compound & symmetry & case & functional & atomic volume [Å^3/atom] \\
\hline
SrNi2Cd & R-3m & - & r2SCAN+rVV10 & 21.0 \\
SnIn4Te7 & P-3m1 & - & LDA & 29.7 \\
MgZr2C & R3m & - & MACE-MPA-0 (machine-learned potential) & 18.9 \\
TiGaN$_2$ & R3m & - & PET-OMat-S (machine-learned potential) & 12.1 \\
LaPdGe$_2$Si & I4mm & (100)-plane biaxial strain: -1% & PBEsol & 18.9 \\
GdScCu$_2$O$_2$Te$_2$ & P4mm & - & HSE06 & 18.0 \\
NbVMo$_4$ & Cmmm & - & SevenNet-l3i5 (machine-learned potential) & 15.9 \\
Ca$_2$TlIO$_6$ & R3 & - & r2SCAN & 15.5 \\
TaNbCo$_2$Si$_2$ & P-4m2 & - & r2SCAN & 14.6 \\
CaScCo$_2$Pb$_2$ & P-3m1 & - & LDA & 19.7 \\
Zr$_2$TiVAs$_2$ & Immm & - & HSE06 & 16.9 \\
W3Mo3Pt2 & P-4m2 & - & EAM (force field) & 16.9 \\